DFT (PBEsol) predicts that MgGeP2 in I-42d has a directionally averaged hole effective mass (harmonic mean) of 0.272 m0. vdW-DF gives Mg3ZnSi2O8 in P-3m1 a directionally averaged hole effective mass (harmonic mean) of 3.485 m0. DFT (PBEsol) gives GaAl3SbAs3 in Pm, #6 (remark: doubtful: the gap is so narrow that the bands may be inverted) a directionally averaged hole effective mass (harmonic mean) of 0.174 m0. r2SCAN meta-GGA gives CsKGe2I6 in R3m, #160 a directionally averaged hole effective mass (harmonic mean) of 0.193 m0 and a maximum zone-centre phonon frequency ω_max of the modelled cell of 172.2 1/cm. DFT-LDA gives Na3HF2 in C2/m, #12 (remark: doubtful) a directionally averaged hole effective mass (harmonic mean) of 2.359 m0. DFT (PBEsol) gives ScInGa4Al6N12 in P1 (remark: doubtful: it relaxed to a cell whose proportions differ from the given one's by over 8%) a directionally averaged hole effective mass (harmonic mean) of 0.662 m0 and a mixing energy relative to InGa2Al3N6 and ScGa2Al3N6 in the Cm structure of -1.729 meV atom⁻¹. r2SCAN+rVV10 predicts that a sheet of PbBr2 in Pnma, #62 (1 ML) (remark: doubtful) has a directionally averaged hole effective mass (harmonic mean) of 2.480 m0. PBE+D3(BJ) gives a sheet of H2CdO2 in P-3m1 (2 layers) (remark: doubtful) a directionally averaged hole effective mass (harmonic mean) of 1.158 m0. DFT-LDA gives Mg5Cd2Se7 in Immm (remark: doubtful: the gap is so narrow that the bands may be inverted) a directionally averaged hole effective mass (harmonic mean) of 0.842 m0. PBE+D3(BJ) predicts that a sheet of BiSbI6 in R3, #146 (layer count 3) (remark: doubtful) has a directionally averaged hole effective mass (harmonic mean) of 1.838 m0. DFT (PBE) predicts that Ba3SrZr4O12 in Pm, #6 (remark: doubtful) has a directionally averaged hole effective mass (harmonic mean) of 4.243 m0. DFT-LDA gives Ag3TaS2Te2 in Cmm2, #35 a directionally averaged hole effective mass (harmonic mean) of 0.423 m0.